Within HSE, the (1 0 0) facet of tetragonal SrPtAl2Si (strontium platinum aluminum silicide) (I4mm) (thickness t = 10.5 Å) is found to have a work function Φ of 3.91 eV.
A (001) film of ScZrBi (about 8 Å thick (on the ordered crystal's own axes)) was studied in GGA-PBEsol, where its work function Φ equals 2.95 eV.
Within rMS-RPBEl, a thin (100)-oriented layer of ScNiC2 (scandium nickel carbide) (approximately 8 Å thick) is found to have a work function Φ of 3.49 eV.
Within HSEsol, the (0 1 0) facet of monoclinic Hf2CuGe (hafnium copper germanide) (P2_1/m) (thickness t = 11.2 Å) is found to have a work function Φ of 3.79 eV.
Within BLYP, the (1 1 0) facet of monoclinic K2RuBr6 (potassium ruthenium bromide) (C2/m) (thickness t = 11.7 Å) is found to have a work function Φ of 5.38 eV.
The (110) surface of Cr5Ir (P4/mmm) (4.0 Å film) was studied in SOGGA (remark: doubtful), where its work function Φ equals 4.89 eV.
Within HSEsol, a 2D form of trigonal MnTe2 (manganese telluride) (P-3m1) (1 ML) (remark: doubtful: this k-mesh is coarse for a metal) is found to have a work function Φ of 4.94 eV.
Within GGA-PBEsol, the (1 0 0) facet of orthorhombic V4WRu intermetallic (Cmmm) (thickness t = 4.2 Å) is found to have a work function Φ of 4.65 eV.
Within r²SCAN, the (11-20) facet of trigonal Ru3RhPt2 intermetallic (P3m1) (thickness t = 8.1 Å) is found to have a work function Φ of 4.80 eV.
Within BEEF-vdW, a (010) film of MnIr5 (about 11 Å thick, with Co for the outermost Ir) is found to have a work function Φ of 4.46 eV.
Within r²SCAN, the point defect Cd_Sc in a sheet of Sc2Se3 (scandium selenide) (1 in every 14 substituted) (remark: doubtful) is found to have a work function Φ of 6.78 eV.
Within r2SCAN+D3(BJ), the point defect N_Se (site 1 of 5) in a sheet of ordered Hf0.75Ti0.25S0.75Se1.25 (1 in every 15 substituted) (remark: doubtful) is found to have a work function Φ of 6.24 eV.
Within r2SCAN+SOC, tetragonal ordered Hf0.8Zr0.2C(1 1 0) (I4/mmm) (thickness t = 4.6 Å) (remark: doubtful) is found to have a work function Φ of 2.94 eV.
L10 NiCo(1 1 0) (thickness t = 5.1 Å) was studied in TM, where its work function Φ equals 4.79 eV.
Within HSE, the (1 0 0) facet of orthorhombic Nb5Sn intermetallic (Cmmm) (thickness t = 4.6 Å) (remark: doubtful) is found to have a work function Φ of 4.50 eV.
The (110) surface of BaPt2Sb2 (C2/m) (9.5 Å film) was studied in r²SCAN, where its work function Φ equals 3.79 eV.